Computed values

CaGa2Sb2O7 (R32) by DFT (r2SCAN) -> u$_{rms}$ of O along c at 298 K 0.132 Å, rms displacement of O perpendicular to c at 298 K 0.135 Å
CaV4O10 (Pmm2) by r²SCAN+U -> O rms displacement from equilibrium along a, ⟨u_a²⟩^(1/2), at 298 K 0.099 Å, u$_{rms}$(O) along b at 298 K 0.097 Å, u$_{rms}$ of O along c at 298 K 0.123 Å
Ca2MnAlSe5 (Cmc21) by DFT (r2SCAN) -> Ca rms displacement from equilibrium along a, ⟨u_a²⟩^(1/2), at 298 K 0.100 Å, u$_{rms}$(Ca) along b at 298 K 0.132 Å, u$_{rms}$ of Ca along c at 298 K 0.133 Å, Mn rms displacement from equilibrium along a, ⟨u_a²⟩^(1/2), at 298 K 0.103 Å, u$_{rms}$(Mn) along b at 298 K 0.133 Å, u$_{rms}$ of Mn along c at 298 K 0.112 Å
MgSO$_{3}$·6H$_{2}$O (R3) by r²SCAN+rVV10 -> u$_{rms}$ of Mg along c at 298 K 0.133 Å, rms displacement of Mg perpendicular to c at 298 K 0.115 Å, u$_{rms}$ of H along c at 298 K 0.200 Å, rms displacement of H perpendicular to c at 298 K 0.177 Å, u$_{rms}$ of S along c at 298 K 0.128 Å, rms displacement of S perpendicular to c at 298 K 0.143 Å
BaCu2SiSeS3 (P1) by DFT (r2SCAN) -> S rms displacement from equilibrium along a, ⟨u_a²⟩^(1/2), at 298 K 0.104 Å, u$_{rms}$(S) along b at 298 K 0.101 Å, u$_{rms}$ of S along c at 298 K 0.127 Å
LaAgMo$_{2}$O$_{8}$ (I$\bar{4}$) by DFT (r2SCAN) -> u$_{rms}$ of O along c at 298 K 0.111 Å, rms displacement of O perpendicular to c at 298 K 0.109 Å
SrCu(SeO3)2 (C2/c) by DFT (r2SCAN) -> Sr rms displacement from equilibrium along a, ⟨u_a²⟩^(1/2), at 298 K 0.109 Å, u$_{rms}$(Sr) along b at 298 K 0.108 Å, u$_{rms}$ of Sr along c at 298 K 0.091 Å, Cu rms displacement from equilibrium along a, ⟨u_a²⟩^(1/2), at 298 K 0.122 Å, u$_{rms}$(Cu) along b at 298 K 0.083 Å, u$_{rms}$ of Cu along c at 298 K 0.095 Å
FeSi$_{4}$P$_{4}$ (P1) by DFT (r2SCAN) -> P rms displacement from equilibrium along a, ⟨u_a²⟩^(1/2), at 298 K 0.064 Å, u$_{rms}$(P) along b at 298 K 0.064 Å, u$_{rms}$ of P along c at 298 K 0.064 Å